Simulation summary

Crystal & Case & Theory & Remark & E$_b$ relative to 2 free H atoms (positive if bound), at fixed charge q = 0 [eV] \\
\hline
V_O with 2 added H near the a-HfO$_2$/a-InGa$_3$Zn$_2$O$_8$ interface & 0.2 Å deep in a-HfO$_2$, measured from interface 1 & DFT-HSE06 & one site in one model; not checked against measurements & 4.20 \\